Y3SiN2 (P63/mmc, hexagonal)
functional: PBEsol
bulk modulus: 128 GPa

K2TaNiSe4 (C2/c, monoclinic)
functional: r2SCAN+rVV10
bulk modulus: 23 GPa

Ba2SrTeO6 (Fm-3m, cubic)
functional: r²SCAN
bulk modulus: 110 GPa

FeB-type YbCu
functional: r2SCAN+rVV10
bulk modulus: 56 GPa

Rb2Ir3O8 (C2/m, monoclinic)
functional: r²SCAN
bulk modulus: 73 GPa

Li2Ga7 (C2/m, monoclinic)
functional: r2SCAN+rVV10
bulk modulus: 56 GPa

Nb2Se2S (P21/m, monoclinic)
functional: r²SCAN
bulk modulus: 78 GPa

LiHf3As4 (P2/c, monoclinic)
functional: r²SCAN
bulk modulus: 98 GPa